{"compound": "AlN", "space_group": "P6₃mc, #186", "system": "ordered substitutional alloy with Y occupying 1/2 of the Al sites, wurtzite structure, neutral AlYN2 cell of symmetry P3m1, Y fills whole (0001) planes, in tension along [0001], other stresses relaxed", "method": "r2SCAN meta-GGA", "shortest Y-N distance (among the unstrained crystal's neighbours, at the highest stress) [Å]": 2.17, "longest Y-N distance (among the unstrained crystal's neighbours, at the highest stress) [Å]": 2.79, "shortest Al-N distance (among the unstrained crystal's neighbours, at the highest stress) [Å]": 2.01, "longest Al-N distance (among the unstrained crystal's neighbours, at the highest stress) [Å]": 2.06}
{"compound": "dissociation of adsorbed HF into adsorbed F and H on the Ru/Si-terminated (110) surface of CsCl-type RuSi", "method": "r2SCAN+rVV10//rev-vdW-DF2", "remark": "not checked against measurements", "reaction energy (each species adsorbed separately) [eV]": -0.91}
{"compound": "a-Al₂O₃ (7.2 OH/nm²)", "system": "intact adsorbed SiMe3(OEt), coverage 0.90 per nm²", "method": "r2SCAN on r2SCAN+rVV10 geometries", "remark": "one small patch, and a learned potential made the glass; the surface is metastable, as it has a lower form", "shift of the vacuum level by the adsorbate (relative to the adsorbate-free surface) [eV]": -0.75}
{"compound": "γ-InSe", "space_group": "R3m, #160", "system": "P_Se, on the 3a site with 3 In neighbours at a mean 2.65 Å", "method": "r2SCAN+rVV10 with HSE06 band edges", "remark": "may be too deep; only probably shallow; this method missed its lab check", "transition level above valence band (0/-1) [eV]": 0.06, "transition level below conduction band (0/-1) [eV]": 1.10}